Calculated properties

CoCuGeSi (space group Pmc21), uniaxially strained by +2.4% along [010] / DFT-PBEsol / longest distance from Ge to its first shell of neighbours: 2.716 Å / mean transverse strain: -0.686 %
Ba3ZrRu2O9 (space group P63/mmc), -3.6% (0001) biaxial strain / DFT-PBEsol / theoretical band gap: 0.00 eV
In4GaBi5 (space group I-4m2) / DFT-PBE / volume: 38.9 Å³ per atom
CeMg2Si2-type BaPd2As2 / MACE-MPA-0 (machine-learned potential) (remark: doubtful: it relaxed to a cell whose proportions differ from the given one's by over 8%) / formation energy: -0.77 eV per atom
ZnO, sheet / DFT-PBE / electron affinity: 3.61 eV
BaIn2 (space group P4/nmm), uniaxially strained by -4.5% along [110] / PET-OMAD-S (machine-learned potential) / lowest optical phonon at the zone centre (negative if imaginary): 42.80 cm⁻¹
MgSnAs2 (space group P3m1) / PET-OMAD-S (machine-learned potential) / formation energy: -0.22 eV per atom
BeLa2Sb2Te (space group P-6m2) / HSE06@PBE / theoretical band gap: 1.28 eV
NaGe2 (space group P-3m1) / DFT-PBEsol / elastic constant C13: 16.16 GPa / elastic constant C33: 33.75 GPa / elastic constant C44: 9.66 GPa / Poisson's ratio (Hill average): 0.284 / longitudinal speed of sound in a polycrystal: 3.762 km/s / transverse speed of sound in a polycrystal: 2.066 km/s
C15 HfZn2 (space group Fd-3m) / vdW-DF-cx (remark: without LO-TO splitting) / highest zone-center phonon: 289 cm⁻¹
TaNbCN (space group P3m1), at 2.5 GPa / DFT-PBE / density of states within about 0.2 eV of the Fermi level: 0.396 states/eV per atom / mean Fermi velocity: 4.563 10⁵ m/s
MgZnGa4O8 (space group F-43m) / DFT-r2SCAN / formation energy: -2.23 eV per atom
SnCuO2 (space group P4mm) / rVV10 / mean Fermi velocity: 3.737 10⁵ m/s
SrLiSn (space group P63/mmc), (0001) biaxial strain, ε∥ = +1.5%, ε⊥ = 0 / TPSS / energy relative to the unstrained cell: 3.317 meV/atom / mean in-plane stress, positive in tension: 1.209 GPa
CsSrBr3 (space group Pnma) / LAK / electron effective mass: 0.38 electron masses
GeSi5N8 (space group Pm), -0.8% (001) biaxial strain / DFT-PBEsol / volume: 10.7 Å³ per atom